DFT results

formula; case; functional; remark; κL at 300 K with 1 × 10²¹ defects/cm³ [W m-1 K-1]
4H-SiC; substitutional Er impurity at the Si site (ErSi), 4H polytype, quasi-cubic (k) Si site, charge -1, no free-carrier scattering, averaged over directions; PBEsol (partly with r²SCAN force constants) + T-matrix and Boltzmann transport; "the same calculation in r2SCAN missed its lab check on dopants that give free carriers; the defect's scattering is probably a little low; rough, as it's largely extrapolated to long waves; from a small supercell, whose images affect the defect strongly"; 34.9